Simulation summary

scission of surface-bound IrH(PF3)4 into surface-bound IrH(PF3)3 and PF3 on Ir(111)
functional: r²SCAN+rVV10//rev-vdW-DF2
remark: this method puts whole depositions too far uphill
reaction energy for separately adsorbed reactants and products: -3.90 eV

MoOI(ads) → MoO(ads) + I(ads) on the Mo(321) surface
functional: r²SCAN+rVV10//rev-vdW-DF2
remark: this method puts whole depositions too far uphill
reaction energy for separately adsorbed reactants and products: -0.05 eV

amorphous SiO2 with 4.1×10¹⁴ OH/cm², reaction O-H* + (O)2GaMe* → (O)3Ga* + CH4 (later ligand exchange; following O-H* + GaMe3 → O-GaMe2* + CH4 and then O-H* + O-GaMe2* → (O)2GaMe* + CH4; the grafted Ga is bonded to two O of the surface), 1.45 nm² supercell
functional: ωB97M-V//r²SCAN+rVV10
remark: not checked against measurements; may be largely strain; one patch of a glass that a learned potential made
reaction energy ΔEr to the isolated products: 1.49 eV
surface reaction energy excluding product desorption: 1.23 eV
desorption energy E_des (gaseous product): 0.27 eV

CH3(ads) → CH2(ads) + H(ads) on the Ru(10-15) surface
functional: rev-vdW-DF2
remark: not checked against measurements
reaction energy for separately adsorbed reactants and products: -0.12 eV

the reaction SiCl3* → SiCl2* + Cl* on Rh(211)
functional: r²SCAN+rVV10//rev-vdW-DF2
remark: not checked against measurements; the slab's lower magnetic state isn't used
reaction energy for separately adsorbed reactants and products: -1.14 eV

hydroxylated monoclinic ZrO2(-111) facet bearing 4.5 bridging OH groups per square nanometer, reaction Ru(dmbd)(CO)3 → RuC9H10O3* (in which its C bonds to the surface's O; Ru(dmbd)(CO)3 = tricarbonyl(2,3-dimethylbutadiene)ruthenium), surface cell area 1.33 nm²
functional: ωB97M-V//r²SCAN+rVV10
remark: not checked against measurements
ΔEr for forming the adsorbed products from the non-interacting reactants, with the surface annealed: -0.72 eV